Calculated properties

rhombohedral Nb3Mo3AlSn (R3) was studied in r2SCAN, where its elongation ratio of the Wulff shape equals 1.01, its degree of flatness of the equilibrium particle shape equals 1, its weighted surface energy γ̄ (Wulff shape) equals 2.46 J m-2, its E_form (5 nm NP) equals 0.107 eV atom⁻¹ and its ECS sphericity equals 0.98.

hexagonal Y2InSe (P6_3/mmc) was studied in r²SCAN+rVV10 (remark: with most of the surface rearranged), where its elongation ratio of the Wulff shape equals 1.44, its degree of flatness of the equilibrium particle shape equals 1, its Wulff area fraction of the main facet family equals 44 %, its weighted surface energy γ̄ (Wulff shape) equals 0.967 J m-2, its E_form (5 nm NP) equals -1.076 eV atom⁻¹ and its ECS sphericity equals 0.93.

orthorhombic InWO4 (Cmmm) was studied in r²SCAN+rVV10 (remark: with most of the surface rearranged), where its elongation ratio of the Wulff shape equals 1.19, its degree of flatness of the equilibrium particle shape equals 1.17, its Wulff area fraction of the main facet family equals 49 %, its weighted surface energy γ̄ (Wulff shape) equals 0.974 J m-2, its E_form (5 nm NP) equals -1.982 eV atom⁻¹ and its ECS sphericity equals 0.90.

rhombohedral Y5Hf3N8 (R-3m) was studied in r²SCAN+rVV10, where its elongation ratio of the Wulff shape equals 1.01, its degree of flatness of the equilibrium particle shape equals 1, its Wulff area fraction of the main facet family equals 100 %, its weighted surface energy γ̄ (Wulff shape) equals 1.591 J m-2, its E_form (5 nm NP) equals -1.861 eV atom⁻¹ and its ECS sphericity equals 0.81.

cubic scandium(III) nitride was studied in r²SCAN+rVV10, where its elongation ratio of the Wulff shape equals 1, its degree of flatness of the equilibrium particle shape equals 1, its Wulff area fraction of the main facet family equals 100 %, its weighted surface energy γ̄ (Wulff shape) equals 1.594 J m-2, its E_form (5 nm NP) equals -2.089 eV atom⁻¹ and its ECS sphericity equals 0.81.

Within r²SCAN+rVV10, tetragonal LiPtIn4 (I4/mcm) is found to have an elongation ratio of the Wulff shape of 1, a degree of flatness of the equilibrium particle shape of 1.04, a Wulff area fraction of the main facet family of 30 %, a weighted surface energy γ̄ (Wulff shape) of 0.84 J m-2, an E_form (5 nm NP) of -0.274 eV atom⁻¹ and an ECS sphericity of 0.98.

Within r2SCAN, tetragonal Cu2MnSiTe4 (I-42m) (remark: with most of the surface rearranged) is found to have an elongation ratio of the Wulff shape of 1, a degree of flatness of the equilibrium particle shape of 1.22, a weighted surface energy γ̄ (Wulff shape) of 0.37 J m-2 and an E_form (5 nm NP) of -0.145 eV atom⁻¹.

Within r²SCAN+rVV10, hexagonal Ti3Mo2Si3 (P6_3/mcm) is found to have an elongation ratio of the Wulff shape of 1, a degree of flatness of the equilibrium particle shape of 1.1, a Wulff area fraction of the main facet family of 32 %, a weighted surface energy γ̄ (Wulff shape) of 2.649 J m-2, an E_form (5 nm NP) of -0.383 eV atom⁻¹ and an ECS sphericity of 0.97.